Compound, Space group, Case, Functional, Remark, Electron affinity [eV]
Pb2CdSTe2(11-20) surface, P-3m1, 13.0 Å thick film, HISS+SOC, "doubtful: the cells may differ in a second way, such as a distortion that only some of them made, so their differences needn't come from the stated change", 3.93
Li2CaI4, C2/m, "(110) surface, 17.3 Å film", HSE06, -, 2.20
strontium nickelate (SrNiO3), P63mc, "(10-10) slab, 4.6 Å thick film", HSE06, -, 2.07
Bi2SeO6(110) surface, Ccce, 5.3 Å thick film, SCAN+rVV10, -, 3.29
MgCu2SiSe4, I-42m, "(100) surface, 5.7 Å film", GAM, "doubtful: the cells may differ in a second way, such as a distortion that only some of them made, so their differences needn't come from the stated change", 2.84
Na2LiRhH6(110) surface, Fm-3m, 7.6 Å thick film, LDA, -, 3.00
Cu2InAlTe4(100) surface, I-42m, 6.1 Å thick film, WC, -, 3.56
KLi2Sb(010) surface, Pmmn, 14.0 Å thick film, HSE06, -, 1.77
Cd3HgS3Se(010) surface, Cm, 6.3 Å thick film, r2SCAN, -, 4.06
cadmium bromide (CdBr2), -, "substitutional Tl impurity at the Cd site in a sheet, 1-in-12 replacement", LDA, -, 6.18
Pt3S2Te4, -, sheet, PBEsol, -, 4.28
Mg2TaN3, -, "(100) film, about 10 Å thick ({11-20} on the underlying hexagonal axes), with Ca for the outermost Mg", TM, -, 1.19
GaAl2N3(10-10) surface, P31m, 4.7 Å thick film, PBEsol, -, 3.76
Fr2PtI6, -, "(111) film, approximately 13 Å thick, indexed in the ordered unit cell, with Rb on the outermost Fr sites", mBEEF, -, 4.85
tellurium trioxide (TeO3), C2/m, "sheet, number of layers: 2", N12-SX, -, 6.07
MgSbSe2Br(110) surface, C2/m, 11.3 Å thick film, LAK, -, 3.96
GaB2P3(100) surface, Imm2, 8.4 Å thick film, HISS, -, 4.50
CaPb2O2Cl2, C2/m, "sheet, 2 layers", optB86b-vdW, -, 3.42
AgInTiS3, -, "(010) film, approximately 8 Å thick, indexed in the ordered unit cell, with Li on the outermost In sites", vdW-DF3-opt1, -, 4.52
bismuth cobaltite (BiCoO3), Pnma, "(001) slab, 10.6 Å thick film", r2SCAN, -, 4.08
BeCdO2(110) surface, I-42d, 9.8 Å thick film, PBEsol, -, 4.33
BeZnSe2, -, "(010) film, about 8 Å thick ({110} on the underlying cubic axes)", vdW-DF2, -, 3.85
In2GeTe(110) surface, I-42d, 6.8 Å thick film, r2SCAN, -, 4.24
InGaWO6(100) surface, P-421m, 9.4 Å thick film, mBEEF, -, 5.83